First-principles data

Within PET-OMat-S (machine-learned potential), Pd6NiAl2 (Fmmm, No. 69) is found to have a ΔE_f of -0.57 eV per atom.

Within HSE06 hybrid DFT, a gallium dopant on a cadmium site (next to 1 Se and 5 Te) in Cd2SeTe (P4/nmm, No. 129) (12.5% Ga) is found to have a DOS near E_F (about ±0.4 eV) of 0.104 states/eV per atom.

Within DFT-LDA, RbBeF3 (P212121, No. 19) is found to have a calculated energy gap of 6.27 eV.

Within DFT (PBEsol), Sr8Te3SeH8 (C2/m) (remark: doubtful: it relaxed to a cell whose proportions differ from the given one's by over 8%) is found to have an effective mass of electrons of 0.39 m_e.

A neutral rhodium vacancy in RhF3 (Fd-3m, No. 227) (32-atom cell) was studied in DFT (PBEsol), where its cell spin magnetic moment equals 3 μ_B and its largest single-site spin moment (m_max) equals 0.591 μ_B.

A thin (100)-oriented layer of Pd4Au4Bi (about 9 Å thick (on the ordered crystal's own axes), with Cu for the outermost Au) was studied in HISS, where its DOS near E_F (about ±0.2 eV) equals 0.382 states/eV per atom.

Hg8Se3STe4 (C2) was studied in DFT-LDA, where its V/N equals 30.4 Å³/atom.

Within HSE12s, a free-standing 2D crystal of HfMoSn2Se8 (C2/m, No. 12) (2 layers) (remark: not the ground state) is found to have a calculated energy gap of 0.00 eV.